Simulation summary

Compound, Case, Functional, Remark, Bader atomic charge q(Ru) in the electronic ground state [e], "Ru Bader charge (core-hole state, incl. hole charge) [e]", Peak-to-peak variation of the initial-state ruthenium 3d5/2 shift among like atoms [eV]
"Ru(0001), with a quarter layer of O in hcp hollows (2×2)", "surface Ru atom (bonded to O and 9 Ru, and to C of the adsorbate; 1.0 Å below the adsorbate-free surface's top heavy atom; one of 2 alike) beside reacted ZnEt2 (split into C2H5Zn (on Ru) and C2H5 (on Ru)), coverage 0.57 per nm²", r2SCAN on r2SCAN+rVV10 geometries, other products may be lower, 0.31, -0.02, 0.08